DFT results

Formula; Symmetry; Case; Method; Remark; Energy of formation [eV]
Al5P3Sb2; R3m, rhombohedral; neutral v_P center (site 1 of 3), 40-site supercell, all Δμ = 0 relative to the elemental phases; MACE-MPA-0 (machine-learned potential); -; 2.9
WNbTe4; P-6m2, hexagonal; neutral v_W center, 24-site supercell, all Δμ = 0 relative to the elemental phases; LDA; doubtful: it includes the strain energy of another functional's geometry; 2.3
Sn2HfGeO8; Cmm2, orthorhombic; neutral Hf_Sn center (site 2 of 2), 24-site supercell, all Δμ = 0 relative to the elemental phases; r2SCAN; doubtful: it includes the strain energy of another functional's geometry; -5.7
Ti2PbCaO6; Pmm2, orthorhombic; neutral v_O center (site 1 of 4), 30-site supercell, all Δμ = 0 relative to the elemental phases; MACE-MPA-0 (machine-learned potential); doubtful: it relaxed to a cell whose proportions differ from the given one's by over 8%; 5.0
ScGe2SbTe5; P3m1; neutral Te vacancy (next to 6 Ge), 36-atom cell, from the pure elements; r2SCAN; doubtful: it includes the strain energy of another functional's geometry; 2.6
Rb2SbBr6; Fm-3m; neutral Br interstitial, 36-atom cell, from the pure elements; PET-OMAD-S (machine-learned potential); -; 0.5
Pb2ZrTiO6; Pmm2; neutral O vacancy (next to 2 Zr), 30-atom cell, from the pure elements; PBEsol; -; 5.2
Ga3BAs4; P-43m, cubic; neutral H_i center, 32-site supercell, all Δμ = 0 relative to the elemental phases; vdW-DF-cx; doubtful: it includes the strain energy of another functional's geometry; 0.9
AlGaSb2; P3m1, trigonal; neutral Ga_Al center (site 3 of 3), 36-site supercell, all Δμ = 0 relative to the elemental phases; PBEsol; doubtful; 0.0
AlGa3O6; Cm, monoclinic; neutral v_Ga center (site 1 of 3), 30-site supercell, all Δμ = 0 relative to the elemental phases; PBE+D3(BJ); doubtful: it includes the strain energy of another functional's geometry; 9.2
W2VN3; Amm2, orthorhombic; neutral Va_N center (next to 6 W), 30-site supercell, all Δμ = 0 relative to the elemental phases; PET-MAD-S 1.6 (machine-learned potential); -; 0.7
NiCo4Si10; C2/m, monoclinic; neutral Si_i center, 45-site supercell, all Δμ = 0 relative to the elemental phases; LDA; doubtful: it includes the strain energy of another functional's geometry; 1.7
ScInN2; Cm, monoclinic; neutral v_Sc center (site 2 of 3), 36-site supercell, all Δμ = 0 relative to the elemental phases; r2SCAN; -; 10.4
zincblende SiSn; -; neutral v_Si center, Sn-rich environment, 32 atoms per supercell; PBEsol; -; 2.1
VTiO4; Cmmm, orthorhombic; neutral Va_Ti center, 24-site supercell, all Δμ = 0 relative to the elemental phases; WC; doubtful: it includes the strain energy of another functional's geometry; 8.1
Ge5Si; Cm, monoclinic; neutral Ge_Si center, +1.5% biaxial strain in the (11-20) plane (cubic {110}), 24-atom supercell, Ge-rich conditions; PET-OMat-S (machine-learned potential); -; 0.0
B3As2Sb; P3m1, trigonal; neutral Sb_As center (site 1 of 2), 24-site supercell, all Δμ = 0 relative to the elemental phases; r2SCAN+rVV10; doubtful: it includes the strain energy of another functional's geometry; 1.0
Al3In3PAs5; P3m1, trigonal; neutral v_In center (site 1 of 3), 36-site supercell, all Δμ = 0 relative to the elemental phases; PBE; -; 3.9
NbMoSe4; P-6m2; neutral Mo vacancy, 24-atom cell, from the pure elements; PBE+D3(BJ); -; 5.0
MoW; Cmme, orthorhombic; neutral v_W center, -1.6% biaxial strain in the (001) plane (cubic {110}), 36-atom supercell, W-rich conditions; PBEsol; doubtful; 3.2
ReMo2WS8; Pmm2, orthorhombic; neutral v_Mo center (site 1 of 2), 24-site supercell, all Δμ = 0 relative to the elemental phases; PBE+D3(BJ); doubtful: the reference from which the result counts may be unsound; 6.3
NiMoSi; F-43m, cubic; neutral v_Ni center, 24-site supercell, all Δμ = 0 relative to the elemental phases; MACE-MPA-0 (machine-learned potential); -; -0.3
tetragonal gamma-AlLiO2; -; neutral Al_Li center, 32-site supercell, all Δμ = 0 relative to the elemental phases; PBEsol; -; 3.8
W3NbS8; Pmm2, orthorhombic; neutral v_W center (site 3 of 3), 24-site supercell, all Δμ = 0 relative to the elemental phases; MACE-MPA-0 (machine-learned potential); doubtful: it includes the strain energy of another functional's geometry; 4.4